Relaxed structures from a DFT study of interstitial H near the interface of amorphous Al2O3 on ZnO(11-20)

They can include metastable forms and reference structures, such as a clean host or a free molecule. Learned potentials proposed many of the starting structures, and made any amorphous part.

A periodic cell (Al50HO139Zn64, net moment 1 μB), relaxed in r2SCAN:
254
Lattice="11.2082 0 0 0 10.4233 0 0 0 24.4161" pbc="T T T"
Zn 7.602 2.711 0.266
O 3.96 7.177 0.491
O 9.624 1.752 0.556
Zn 3.839 5.174 0.644
Zn 9.568 10.213 0.599
O 7.572 4.612 0.708
O 7.58 10.033 0.66
O 3.79 2.105 0.84
Zn 1.862 2.627 0.785
O 1.875 4.641 0.802
O 9.491 7.303 0.827
Zn 2.034 7.948 0.83
O 2.012 9.844 0.799
Zn 9.322 5.271 0.898
Zn 7.649 7.938 0.871
Zn 3.753 0.104 0.96
O 6.717 2.093 2.191
Zn 10.328 2.53 2.234
O 10.399 4.529 2.342
O 4.731 4.659 2.306
Zn 6.644 5.193 2.259
Zn 4.831 7.813 2.277
O 10.388 9.783 2.345
Zn 6.726 0.148 2.354
O 1.019 1.978 2.371
Zn 4.881 2.693 2.415
O 1.127 7.185 2.428
O 6.676 7.193 2.369
Zn 10.482 7.829 2.44
O 4.875 9.801 2.353
Zn 1.036 10.416 2.356
Zn 1.018 5.23 2.511
O 3.887 1.959 3.94
O 9.453 1.958 3.894
Zn 7.597 2.623 3.861
O 7.57 4.593 3.928
O 3.9 7.21 3.911
O 7.601 9.781 3.93
Zn 2.013 2.566 3.967
O 2.019 4.545 4.016
Zn 3.863 5.232 3.971
Zn 9.441 5.166 3.971
O 9.474 7.146 3.98
Zn 2.037 7.838 4.037
Zn 7.608 7.798 3.988
O 2.018 9.805 3.981
Zn 3.896 10.4 3.986
Zn 9.467 10.407 3.964
O 6.676 1.944 5.491
Zn 10.4 2.554 5.511
O 1.058 1.933 5.563
Zn 4.814 2.576 5.568
O 10.405 4.531 5.565
O 4.794 4.557 5.57
Zn 1.057 5.168 5.618
Zn 6.662 5.184 5.55
O 1.075 7.146 5.61
O 6.674 7.16 5.6
Zn 4.813 7.788 5.572
Zn 10.411 7.77 5.592
O 10.402 9.747 5.578
O 4.813 9.763 5.602
Zn 1.062 10.382 5.596
Zn 6.683 10.39 5.565
O 9.471 1.897 7.129
Zn 7.611 2.54 7.108
O 3.876 1.923 7.174
Zn 2.011 2.549 7.157
O 2.006 4.524 7.213
O 7.602 4.518 7.156
Zn 9.47 5.135 7.185
Zn 3.866 5.165 7.192
O 3.884 7.145 7.203
O 9.473 7.113 7.2
Zn 2.012 7.761 7.221
Zn 7.61 7.758 7.216
O 2.002 9.734 7.206
O 7.602 9.732 7.191
Zn 9.474 10.345 7.211
Zn 3.87 10.368 7.221
O 6.678 1.888 8.733
Zn 10.42 2.499 8.722
Zn 6.647 5.156 8.737
O 1.081 1.897 8.778
Zn 4.824 2.543 8.772
O 4.787 4.524 8.823
O 10.415 4.474 8.797
Zn 1.068 5.122 8.824
Zn 10.425 7.721 8.79
Zn 4.812 7.774 8.815
Zn 1.054 10.342 8.811
Zn 6.659 10.336 8.798
O 1.088 7.102 8.854
O 6.675 7.131 8.859
O 4.779 9.747 8.874
O 10.393 9.695 8.857
O 9.468 1.815 10.328
Zn 2.081 2.541 10.311
Zn 7.633 2.553 10.279
O 7.571 4.524 10.347
O 3.937 1.92 10.417
Zn 9.463 5.032 10.409
Zn 3.887 5.158 10.44
O 9.471 7.022 10.39
Zn 2.084 7.738 10.4
O 1.955 9.696 10.432
O 7.59 9.655 10.43
O 2.013 4.521 10.45
O 3.961 7.145 10.495
Zn 7.615 7.682 10.471
Zn 9.459 10.262 10.486
Zn 3.825 10.354 10.495
O 1.163 1.743 11.925
Zn 10.507 2.363 11.872
O 6.733 1.883 11.958
O 10.446 4.327 12.013
Zn 6.76 5.164 12.042
Zn 10.41 7.555 11.969
Zn 6.669 10.292 12.001
Zn 4.829 2.534 12.068
O 4.858 4.568 12.113
Zn 1.073 5.079 12.121
O 1.132 7.115 12.127
Zn 4.877 7.763 12.145
Zn 0.986 10.178 12.109
O 10.255 9.515 12.234
O 4.807 9.765 12.164
O 6.815 7.178 12.344
O 7.983 4.168 13.139
O 2.451 9.388 13.22
O 3.588 1.622 13.334
O 9.307 1.554 13.302
Al 7.751 2.463 13.312
O 2.403 4.133 13.305
Al 2.008 2.386 13.378
O 9.316 6.545 13.389
O 3.661 6.807 13.424
Al 2.124 7.703 13.503
Al 9.659 4.75 13.629
Al 3.925 5.028 13.628
O 7.67 9.57 13.606
Al 3.865 10.348 13.711
Al 7.901 7.677 13.765
Al 9.526 10.007 13.934
O 0.565 2.774 14.298
O 0.166 5.467 14.256
O 11.149 0.202 14.493
O 6.763 1.917 14.656
O 4.929 4.155 14.804
O 5.186 10.006 14.839
Al 10.339 1.869 14.859
Al 10.744 7.016 14.912
O 9.511 8.386 14.871
O 1.079 8.008 14.956
Al 7.012 0.182 15.117
O 9.514 3.614 15.073
Al 1.277 4.271 15.168
O 7.268 7.234 15.348
O 8.813 0.379 15.507
O 2.774 5.424 15.462
O 2.56 0.211 15.605
Al 1.027 9.775 15.59
Al 6.145 3.064 15.876
O 2.388 2.987 15.996
Al 3.803 4.004 16.21
O 6.856 4.724 16.388
Al 8.684 7.642 16.512
O 4.705 7.72 16.456
Al 4.997 9.506 16.543
Al 6.184 6.407 16.573
Al 3.348 6.58 16.634
O 10.184 6.642 16.568
O 10.457 1.871 16.668
O 4.651 2.502 16.738
Al 10.144 3.601 16.736
O 0.414 4.545 16.717
Al 3.106 1.484 16.797
O 6.585 10.278 16.816
Al 9.654 0.252 17.129
O 0.122 9.777 17.179
O 7.16 2.423 17.331
O 4.561 5.372 17.283
O 8.915 8.974 17.642
O 1.979 6.868 17.688
O 4.024 10.365 17.705
O 7.312 7.053 17.81
Al 7.479 4.061 17.873
Al 0.254 5.989 17.861
O 9.203 4.292 18.065
Al 7.05 0.903 18.295
O 2.323 1.594 18.5
O 8.814 0.812 18.638
Al 0.191 9.065 18.817
Al 7.718 8.438 18.864
O 2.919 4.29 18.995
O 10.857 7.366 19.031
Al 4.587 4.939 19.12
Al 3.073 0.11 19.158
Al 1.468 3.119 19.151
O 6.331 4.317 19.194
O 0.407 4.761 19.189
Al 2.619 7.447 19.238
O 1.989 9.105 19.244
O 6.546 9.695 19.207
O 4.369 6.931 19.325
O 11.013 2.421 19.446
Al 10.056 3.986 19.68
O 6.343 1.66 20.032
Al 9.798 1.31 20.089
O 10.639 9.992 20.115
H 4.697 7.104 20.232
O 8.723 2.873 20.281
O 8.262 7.844 20.447
Al 7.04 3.25 20.517
O 2.046 6.543 20.54
Al 9.914 7.05 20.547
Al 5.882 0.058 20.613
O 4.076 10.326 20.662
O 9.614 5.319 20.836
O 1.835 3.119 20.943
O 4.336 4.747 20.924
Al 2.523 4.789 20.861
O 11.096 7.747 21.737
O 7.012 4.494 21.806
O 10.151 1.133 21.943
O 6.763 9.714 21.936
Al 10.96 9.9 21.926
O 1.469 0.165 22.014
O 5.529 6.919 22.06
Al 7.206 7.858 22.118
Al 1.72 1.962 22.221
Al 5.432 5.126 22.216
Al 1.647 7.138 22.181
Al 3.224 10.136 22.324
Al 8.786 4.995 22.438
O 2.014 5.323 22.528
O 3.024 8.285 22.456
O 3.394 1.6 22.698
O 8.558 6.839 22.747
O 8.897 3.363 23.074
Al 10.152 2.24 23.343
Al 4.633 7.947 23.409
O 10.198 9.265 23.438
O 0.712 2.66 23.514
Al 10.241 7.422 23.548
O 4.755 4.196 23.578
O 10.38 5.389 23.569
O 4.563 9.819 23.592
O 6.183 1.579 23.667
Al 4.621 2.415 23.699
Al 6.41 10.169 23.685
Al 0.908 5.212 23.85
O 6.433 8.223 23.824
O 0.908 7.087 23.916

A periodic cell (Al50HO139Zn64, charge -1), relaxed in r2SCAN:
254
Lattice="11.2082 0 0 0 10.4233 0 0 0 24.4161" pbc="T T T"
Zn 7.495 2.718 0.261
O 3.935 7.173 0.543
O 9.657 1.745 0.596
Zn 3.817 5.176 0.621
O 7.552 10.071 0.598
Zn 9.547 10.213 0.586
O 1.857 4.628 0.745
O 7.533 4.62 0.732
Zn 1.977 7.938 0.732
Zn 1.867 2.62 0.768
O 9.458 7.294 0.848
Zn 7.625 7.947 0.816
O 1.991 9.836 0.833
Zn 3.734 0.108 0.944
O 3.8 2.119 0.921
Zn 9.293 5.26 0.933
O 6.728 2.104 2.215
Zn 10.341 2.545 2.246
Zn 6.724 0.149 2.304
O 4.723 4.685 2.303
Zn 6.629 5.242 2.272
Zn 4.816 7.833 2.259
O 10.374 9.791 2.349
Zn 1.021 0.004 2.364
O 1.035 1.993 2.386
Zn 4.896 2.721 2.439
O 10.403 4.542 2.371
O 1.125 7.203 2.426
O 6.677 7.236 2.369
Zn 10.481 7.834 2.423
O 4.872 9.822 2.351
Zn 1.035 5.25 2.45
O 9.483 1.99 3.936
Zn 7.624 2.652 3.865
O 7.586 4.624 3.93
O 3.908 7.237 3.919
O 7.613 9.82 3.906
Zn 3.901 0.012 3.962
Zn 9.479 0.012 3.965
O 3.903 1.996 3.977
Zn 2.025 2.598 3.975
O 2.017 4.579 4
Zn 9.462 5.196 3.993
Zn 3.864 5.262 3.965
O 9.489 7.177 4
Zn 7.625 7.837 3.971
Zn 2.042 7.865 4.016
O 2.026 9.835 3.993
Zn 6.713 0.007 5.547
O 6.719 1.987 5.52
Zn 10.436 2.591 5.55
Zn 1.085 0.002 5.605
O 1.1 1.978 5.606
Zn 4.852 2.617 5.581
O 4.82 4.597 5.561
O 10.433 4.569 5.588
Zn 1.087 5.204 5.619
Zn 6.691 5.221 5.555
O 1.105 7.184 5.621
O 6.705 7.198 5.599
Zn 4.842 7.824 5.555
Zn 10.441 7.808 5.597
O 4.847 9.798 5.562
O 10.428 9.788 5.579
Zn 7.668 2.575 7.142
O 7.648 4.553 7.142
O 7.655 9.769 7.149
O 9.535 1.944 7.188
O 3.921 1.964 7.185
Zn 2.05 2.584 7.222
O 2.039 4.562 7.218
Zn 3.9 5.197 7.196
Zn 9.517 5.171 7.227
O 3.917 7.174 7.179
O 9.517 7.152 7.21
Zn 2.047 7.797 7.239
Zn 7.654 7.795 7.216
O 2.04 9.774 7.201
Zn 3.906 10.408 7.171
Zn 9.52 10.388 7.229
O 6.761 1.922 8.772
Zn 10.481 2.529 8.812
Zn 4.9 2.571 8.781
O 10.462 4.508 8.822
O 4.851 4.55 8.799
Zn 6.719 5.17 8.756
Zn 4.866 7.783 8.796
Zn 10.478 7.763 8.81
O 10.461 9.739 8.839
O 4.869 9.755 8.753
Zn 1.109 10.39 8.829
Zn 6.742 10.364 8.794
O 1.156 1.946 8.863
Zn 1.117 5.144 8.861
O 1.136 7.129 8.863
O 6.735 7.146 8.851
O 7.68 4.489 10.304
O 7.705 9.686 10.35
Zn 3.901 10.384 10.347
O 9.596 1.83 10.435
O 3.997 1.942 10.393
Zn 7.737 2.51 10.37
Zn 3.924 5.135 10.435
O 3.962 7.115 10.409
O 9.565 7.074 10.401
O 2.057 9.71 10.388
Zn 2.125 2.548 10.492
O 2.052 4.537 10.469
Zn 9.552 5.081 10.486
Zn 2.095 7.746 10.462
Zn 7.701 7.721 10.468
Zn 9.581 10.256 10.551
O 4.932 9.721 11.877
O 6.799 1.821 12.02
Zn 10.664 2.361 12.006
O 10.539 4.337 12.048
Zn 6.823 5.085 11.988
Zn 4.884 7.733 12.048
O 1.33 1.773 12.133
Zn 4.895 2.494 12.075
O 4.926 4.514 12.068
Zn 10.481 7.602 12.068
Zn 1.22 10.235 12.145
Zn 6.817 10.213 12.069
Zn 1.168 5.082 12.216
O 1.235 7.147 12.221
O 6.738 7.066 12.223
O 10.552 9.588 12.179
O 8.026 4.106 13.093
O 9.22 6.481 13.139
O 8.112 9.245 13.134
O 2.687 9.394 13.192
O 2.501 4.146 13.318
O 9.315 1.515 13.401
O 3.745 1.584 13.37
Al 7.768 2.428 13.41
O 3.768 6.765 13.382
Al 4.176 10.304 13.472
Al 9.671 4.811 13.621
Al 4.017 5.009 13.584
Al 7.884 7.555 13.562
Al 2.308 7.745 13.576
Al 2.204 2.402 13.78
Al 9.621 9.934 13.874
O 0.554 2.895 14.298
O 0.21 5.537 14.32
O 5.59 9.955 14.378
O 11.13 0.267 14.583
O 6.807 1.978 14.804
Al 10.406 1.953 14.822
O 4.908 4.158 14.83
O 9.96 8.316 14.768
O 9.512 3.714 15.061
Al 11.165 7.056 15.143
O 1.377 8.104 15.074
Al 1.254 4.334 15.305
O 7.57 7.325 15.313
Al 6.792 0.244 15.365
O 8.556 10.346 15.489
O 2.471 2.94 15.722
O 2.723 5.497 15.663
Al 0.985 9.835 15.722
O 2.451 0.296 15.786
Al 6.145 3.196 15.929
Al 3.753 4.065 16.231
O 6.868 4.843 16.218
O 4.993 7.662 16.23
Al 9.013 7.852 16.257
Al 6.336 6.526 16.375
O 10.127 1.838 16.577
O 10.321 6.681 16.631
Al 9.95 3.598 16.773
O 4.632 2.584 16.874
O 0.337 4.387 16.866
O 6.331 0.042 17.041
Al 3.195 1.378 16.968
Al 3.421 6.663 16.965
Al 9.429 0.225 17.052
O 10.979 9.697 17.111
O 7.242 2.741 17.34
O 4.512 5.262 17.427
Al 5.027 9.042 17.631
O 8.681 8.771 17.705
O 1.762 6.809 17.77
Al 7.389 4.576 17.904
Al 0.225 5.93 18.011
O 7.151 6.561 17.997
O 3.968 10.403 17.958
Al 7 1.244 18.206
O 9.162 4.417 18.152
O 3.961 7.731 18.312
O 2.198 1.516 18.521
O 8.667 0.757 18.582
Al 10.986 8.993 18.784
O 2.755 4.1 18.873
Al 7.551 8.059 18.884
Al 4.467 4.495 19.042
O 1.474 9.271 19.044
Al 1.353 2.957 19.145
O 10.605 7.269 19.111
O 6.234 4.171 19.231
Al 2.475 7.791 19.214
O 6.134 9.112 19.174
Al 2.858 10.402 19.345
O 10.864 2.367 19.352
O 0.396 4.736 19.425
Al 9.975 3.945 19.739
O 6.344 1.491 19.899
Al 9.67 1.252 20.067
H 3.302 8.85 20.201
O 10.317 9.923 20.178
O 8.655 2.781 20.325
Al 6.974 3.141 20.501
O 2.094 6.659 20.464
O 8.114 7.697 20.51
Al 5.734 10.314 20.469
Al 2.235 4.835 20.631
Al 9.773 6.949 20.642
O 4.027 0.279 20.833
O 4.138 4.776 20.775
O 1.739 3.043 20.914
O 9.465 5.22 20.919
O 6.847 4.387 21.797
O 10.998 7.651 21.771
O 6.655 9.665 21.854
Al 10.862 9.901 21.927
O 1.376 0.147 21.977
O 10.151 1.173 21.972
Al 5.245 5.089 22.089
Al 1.592 7.109 22.129
Al 7.08 7.789 22.12
Al 1.586 1.961 22.228
O 5.434 6.849 22.165
O 1.8 5.286 22.359
Al 3.148 10.151 22.358
Al 8.618 4.939 22.502
O 2.904 8.289 22.617
O 8.45 6.787 22.804
O 3.171 1.596 22.917
O 8.738 3.296 23.122
Al 10.082 2.268 23.37
Al 4.56 7.932 23.427
O 10.154 9.23 23.445
O 0.62 2.798 23.514
O 4.608 4.184 23.509
O 10.273 5.316 23.6
Al 10.206 7.365 23.552
O 4.513 9.823 23.607
Al 6.348 10.174 23.611
O 6.092 1.587 23.654
Al 4.522 2.413 23.715
Al 0.819 5.071 23.762
O 6.375 8.255 23.822
O 0.842 6.987 23.92

A periodic cell (Al50HO139Zn64, charge -1), relaxed in r2SCAN:
254
Lattice="11.2082 0 0 0 10.4233 0 0 0 24.4161" pbc="T T T"
Zn 7.5 2.714 0.236
O 3.944 7.153 0.541
O 9.678 1.747 0.581
Zn 3.821 5.16 0.62
O 7.54 10.067 0.58
Zn 9.53 10.216 0.587
O 1.853 4.621 0.746
O 7.53 4.597 0.747
Zn 1.98 7.911 0.74
Zn 1.851 2.622 0.787
O 9.45 7.284 0.847
Zn 7.617 7.943 0.807
O 1.989 9.81 0.84
Zn 3.734 0.081 0.947
O 3.77 2.093 0.859
Zn 9.283 5.254 0.934
O 6.709 2.086 2.208
Zn 6.718 0.132 2.291
Zn 10.33 2.533 2.252
O 4.711 4.654 2.302
Zn 6.617 5.219 2.28
Zn 4.813 7.815 2.262
O 10.362 9.782 2.346
O 1.026 1.977 2.393
Zn 4.872 2.688 2.404
O 10.396 4.531 2.37
O 1.117 7.19 2.431
O 6.673 7.216 2.361
Zn 10.471 7.824 2.423
O 4.865 9.804 2.358
Zn 1.013 10.408 2.364
Zn 1.027 5.239 2.458
O 9.47 1.975 3.936
Zn 7.606 2.632 3.858
O 7.578 4.605 3.936
O 3.899 7.213 3.917
O 7.603 9.801 3.899
O 3.89 1.977 3.958
Zn 2.011 2.58 3.99
O 2.004 4.561 4.008
Zn 3.854 5.237 3.966
Zn 9.453 5.177 3.997
O 9.483 7.159 4
Zn 2.034 7.845 4.024
Zn 7.617 7.816 3.968
O 2.013 9.816 3.997
Zn 3.889 10.414 3.965
Zn 9.468 10.418 3.968
O 6.707 1.965 5.517
Zn 6.703 10.407 5.542
O 1.088 1.959 5.619
Zn 4.838 2.593 5.569
Zn 10.422 2.57 5.556
O 10.421 4.549 5.595
O 4.808 4.574 5.564
Zn 1.077 5.181 5.636
Zn 6.681 5.199 5.562
O 1.096 7.162 5.627
O 6.696 7.177 5.596
Zn 4.831 7.801 5.556
Zn 10.431 7.786 5.602
O 4.836 9.775 5.562
O 10.417 9.768 5.581
Zn 1.074 10.404 5.611
Zn 7.656 2.551 7.141
O 7.645 9.747 7.145
O 3.908 1.94 7.175
O 9.524 1.921 7.196
Zn 2.037 2.559 7.245
O 2.024 4.538 7.239
O 7.636 4.53 7.15
Zn 9.508 5.146 7.241
Zn 3.887 5.171 7.201
O 3.905 7.149 7.177
O 9.507 7.128 7.214
Zn 7.644 7.771 7.216
O 2.028 9.749 7.205
Zn 3.895 10.384 7.172
Zn 9.51 10.363 7.236
Zn 2.034 7.77 7.25
O 6.745 1.899 8.77
Zn 4.88 2.546 8.778
Zn 10.473 2.503 8.824
O 4.835 4.527 8.808
O 10.447 4.483 8.841
Zn 6.706 5.144 8.764
O 6.723 7.122 8.85
Zn 10.466 7.733 8.819
Zn 4.854 7.757 8.795
O 4.859 9.729 8.752
O 10.452 9.711 8.843
Zn 6.731 10.34 8.79
Zn 1.099 10.37 8.831
O 1.149 1.925 8.891
Zn 1.107 5.105 8.895
O 1.123 7.092 8.87
O 7.661 4.468 10.32
O 7.706 9.661 10.342
Zn 3.889 10.355 10.346
O 9.589 1.81 10.447
O 3.971 1.912 10.381
Zn 7.732 2.488 10.361
Zn 3.897 5.112 10.439
O 9.551 7.042 10.409
O 3.945 7.091 10.406
O 2.044 9.68 10.386
O 2.032 4.495 10.516
Zn 9.54 5.049 10.512
Zn 2.075 7.716 10.471
Zn 7.69 7.694 10.468
Zn 2.096 2.497 10.563
Zn 9.58 10.236 10.559
O 4.948 9.702 11.869
O 6.78 1.816 12.008
Zn 10.651 2.332 12.039
Zn 6.781 5.06 11.995
Zn 4.862 7.712 12.046
Zn 6.825 10.211 12.045
Zn 4.869 2.489 12.053
O 10.524 4.316 12.087
O 4.876 4.495 12.084
Zn 10.466 7.573 12.075
Zn 1.19 10.19 12.137
O 1.3 1.716 12.197
O 6.715 7.041 12.214
O 1.22 7.126 12.229
O 10.514 9.554 12.2
Zn 1.17 5.03 12.273
O 7.994 4.117 13.12
O 9.204 6.481 13.161
O 8.06 9.22 13.156
O 2.704 9.37 13.156
O 9.273 1.536 13.397
O 3.773 1.59 13.352
Al 7.729 2.435 13.401
O 3.749 6.747 13.381
Al 4.186 10.304 13.442
O 2.447 4.116 13.47
Al 9.646 4.811 13.644
Al 3.984 4.987 13.614
Al 7.84 7.524 13.568
Al 2.299 7.737 13.57
Al 9.547 9.907 13.912
Al 2.175 2.196 13.979
O 0.22 5.574 14.34
O 0.543 2.86 14.39
O 5.546 9.955 14.426
O 11.02 0.25 14.591
Al 10.344 1.948 14.838
O 6.783 1.993 14.805
O 9.908 8.305 14.835
O 4.94 4.231 14.87
O 9.507 3.73 15.091
O 1.367 8.172 15.071
Al 11.164 7.093 15.167
O 2.257 0.676 15.324
Al 1.309 4.359 15.253
O 7.515 7.27 15.312
Al 6.763 0.272 15.385
O 8.522 10.389 15.503
O 2.777 5.574 15.715
Al 0.984 9.918 15.655
O 2.508 3.038 15.811
Al 6.165 3.191 15.961
Al 3.801 4.153 16.282
O 6.902 4.814 16.272
O 4.989 7.665 16.308
Al 8.955 7.743 16.287
Al 6.314 6.477 16.433
O 10.114 1.825 16.602
Al 3.138 1.481 16.723
O 10.336 6.663 16.658
Al 10.024 3.591 16.782
O 4.649 2.613 16.854
O 0.4 4.402 16.864
Al 3.488 6.738 17.003
O 6.267 0.094 17.059
Al 9.436 0.174 17.084
O 11.138 9.775 17.187
O 3.579 10.17 17.33
O 7.238 2.71 17.4
O 4.596 5.344 17.484
Al 5.011 9.125 17.547
O 8.706 8.813 17.64
O 1.792 6.849 17.752
Al 7.455 4.522 17.932
Al 0.25 5.939 17.987
O 7.258 6.591 17.975
O 9.23 4.426 18.148
Al 6.974 1.229 18.301
O 2.247 1.576 18.349
O 3.983 7.843 18.464
O 8.671 0.74 18.623
O 2.818 4.141 18.857
Al 7.589 8.116 18.853
Al 0.018 9.091 18.853
H 4.716 0.747 18.997
Al 3.082 0.137 19.063
Al 1.405 2.987 19.077
Al 4.538 4.499 19.076
O 10.751 7.363 19.115
O 6.159 9.129 19.102
Al 2.44 7.7 19.179
O 10.919 2.394 19.319
O 6.298 4.182 19.276
O 1.737 9.299 19.289
O 0.463 4.777 19.424
Al 10.041 3.981 19.738
Al 9.708 1.285 20.057
O 6.483 1.504 20.097
O 10.443 9.978 20.176
O 8.743 2.845 20.327
Al 5.623 10.319 20.378
O 2.196 6.675 20.508
O 8.171 7.756 20.478
Al 7.058 3.153 20.569
Al 2.278 4.82 20.634
Al 9.825 7.009 20.605
O 4.172 4.745 20.802
O 3.852 10.145 20.764
O 1.792 3.011 20.857
O 9.52 5.279 20.895
O 6.898 4.427 21.825
O 11.027 7.668 21.775
O 6.566 9.641 21.806
O 10.123 1.178 21.966
Al 10.864 9.927 21.962
O 1.345 0.157 22.129
Al 5.282 5.089 22.109
Al 7.08 7.816 22.085
Al 1.642 1.959 22.206
O 5.439 6.847 22.151
Al 1.582 7.085 22.156
O 1.766 5.258 22.338
Al 3.093 10.073 22.384
Al 8.66 4.971 22.483
O 2.89 8.236 22.636
O 3.284 1.573 22.746
O 8.456 6.813 22.785
O 8.766 3.318 23.11
Al 10.099 2.275 23.357
Al 4.571 7.917 23.423
O 10.131 9.226 23.448
O 0.656 2.804 23.485
O 4.625 4.173 23.511
O 6.11 1.578 23.642
O 10.266 5.32 23.594
Al 10.195 7.367 23.551
O 4.491 9.802 23.619
Al 6.334 10.162 23.572
Al 4.539 2.395 23.674
Al 0.809 5.045 23.76
O 6.38 8.253 23.806
O 0.837 6.962 23.928
